{"formula": "half-Heusler HfNiSi", "case": "ε_biax = +3% in the (001) plane", "xc": "DFT (PBE)", "atomic volume [A^3/atom]": 16.9}
{"formula": "Cd₂Hg₂ZnTe₅", "sg": "Imm2", "xc": "DFT (PBEsol)", "atomic volume [A^3/atom]": 33.2}
{"formula": "WMo₂VS₈", "sg": "P3m1", "xc": "PBE+D3(BJ)", "atomic volume [A^3/atom]": 17.1}
{"formula": "NbMoSn2S8", "sg": "Pmm2", "case": "+0.75% biaxial strain in the (010) plane", "xc": "PBE+D3(BJ)", "atomic volume [A^3/atom]": 20.6}
{"formula": "HfPtTe₄", "sg": "P2/m", "xc": "PBE+D3(BJ)", "atomic volume [A^3/atom]": 27.1}
{"formula": "Co₃Au₃Sn₂", "sg": "Amm2", "case": "ε_[100] = -1%, uniaxial", "xc": "DFT (PBEsol)", "atomic volume [A^3/atom]": 16.2}
{"formula": "ScGaO₃", "sg": "P6₃/mmc", "case": "ε_[0001] = -2%, uniaxial", "xc": "DFT (PBEsol)", "atomic volume [A^3/atom]": 10.9}
{"formula": "Pb₃V₂Ge₄O₁₄", "sg": "P321", "xc": "PBE+U", "atomic volume [A^3/atom]": 14.1}